1. m-hafnium(IV) oxide, complex of a S dopant on an O site and a N interstitial: HSE06 hybrid DFT (remark: S_O–N_i(-1) can rearrange into a lower defect; S_O–N_i can rearrange into a lower defect; N_i can rearrange into a lower defect; a level of S_O–N_i may be missing) pair binding energy (positive = bound) for (S_O–N_i)⁻ from S_O⁰ + N_i⁻ 0.10 eV